{"formula": "adsorbate-free Mo (110) facet", "case": "C atom (bonded to H and 2 C, and to Mo of the surface; C-C 1.44 to 1.46 Å, C-surface Mo 2.46 Å) of intact adsorbed PhSH, 0.89 nm⁻² coverage", "xc": "r2SCAN ΔSCF on r2SCAN+rVV10 geometries", "remark": "not checked against measurements; at best metastable, as a reacted form is lower", "core-level C 1s binding-energy shift (relative to C bonded to H and 2 C in gaseous PhSH, 1.39 and 1.40 Å from its heavy neighbours, after adding the adsorbate-free surface's work function) [eV]": -0.79, "initial-state part of the C 1s shift (relative to C bonded to H and 2 C in gaseous PhSH, 1.39 and 1.40 Å from its heavy neighbours, after adding the adsorbate-free surface's work function) [eV]": 2.01, "final-state (screening) part of the C 1s shift (relative to C bonded to H and 2 C in gaseous PhSH, 1.39 and 1.40 Å from its heavy neighbours, after adding the adsorbate-free surface's work function) [eV]": -2.80}
{"formula": "single gas-phase pair of neutral Si atoms", "case": "lowest-energy state found, separate α and β spatial orbitals", "xc": "scalar-relativistic r2SCAN", "expectation value of S² (1.5 Å apart)": 0.00, "expectation value of S² (1.6 Å apart)": 0.00, "expectation value of S² (1.8 Å apart)": 2.01, "expectation value of S² (2 Å apart)": 2.01}
{"formula": "gas-phase reaction CoCp(cod) → CoCp + cod", "case": "cod: 1,5-cyclooctadiene", "xc": "a collision-limit estimate on r2SCAN-D4//PBE0-D3(BJ)", "remark": "not checked against measurements", "log10 of an upper bound on the high-pressure rate constant in s⁻¹ (200 °C)": -15.6, "log10 of an upper bound on the high-pressure rate constant in s⁻¹ (300 °C)": -9.3, "log10 of an upper bound on the high-pressure rate constant in s⁻¹ (400 °C)": -4.9}
{"formula": "cyclo[CCCH2CHCHCHCHCH2] adsorbed on Al/Ir-terminated IrAl(110)", "xc": "optB88-vdW//rev-vdW-DF2", "remark": "the same calculation in rev-vdW-DF2 missed its lab check", "formation energy (against CH4(g) and H2(g)) [eV]": 7.58}